Simulation summary

Cs3Mo2Br9 (space group R3m) by r2SCAN+rVV10 -> computed smallest valence-to-conduction band separation at the same k-point 2.35 eV
orthorhombic manganese fluoride MnF3 (space group No. 20) by r2SCAN+U -> largest site-resolved magnetic moment 3.31 μ_B, saturation magnetisation μ_0M_s 0.99 T, energy by which FM order is favored over the best competing order 6 meV per magnetic atom [experimental value: MnF3 (monoclinic, C2/c): ordered moment 4 μB (for Mn, neutron diffraction)]
BaZnGa (space group Pmma) by r²SCAN -> net magnetization 0.00 μB per atom
orthorhombic intermetallic NbAuAl (space group No. 63) by r²SCAN -> formation energy -0.40 eV per atom
hexagonal potassium mercury antimonide KHgSb (space group No. 194) by r2SCAN+rVV10 -> formation energy -0.45 eV per atom
triclinic Zn3Si2S7 (space group No. 1) by r²SCAN -> theoretical density 3.20 g/cc, E_compound − E_competing phases 39 meV atom⁻¹, atomization energy per atom 3.70 eV per atom
monoclinic HgCuPS4 (space group No. 7) by DD-r2SCANH with spin-orbit coupling -> energy by which the lowest direct gap exceeds the band gap with the DD-r2SCANH functional 0.08 eV
hexagonal tantalum vanadium nitride Ta4VN5 (space group No. 187) by r²SCAN -> bulk modulus B0 354 GPa
Na2InSbS4 (space group P2/m) by r²SCAN -> theoretical density 3.87 g/cc, E_compound − E_competing phases 43 meV atom⁻¹
Rb2MgHgF6 (space group Fm-3m) by HSE06 -> computed energy gap 5.15 eV
stannite-type SnCdCu2Te4 by HSE06 -> computed energy gap 0.71 eV
RbGaF3 (space group Fm-3m) by r²SCAN -> formation energy -2.74 eV per atom
cubic cesium protactinium sulfide CsPaS3 (space group No. 221) by HSE06 -> computed smallest valence-to-conduction band separation at the same k-point 2.09 eV
GdPdCu4 (space group F-43m) by r²SCAN -> volume 14.5 Å³ per atom
cubic cesium titanium iodide Cs2TiI6 (space group No. 225) by an optimally tuned hybrid (PBE-based) -> tuned amount of Fock exchange in the short range 41.8 %, quadratic spread of the Wannier function used to tune the functional 2.63 Å²
cubic intermetallic KNa2Bi (space group No. 225) by HSEsol -> computed energy gap 0.51 eV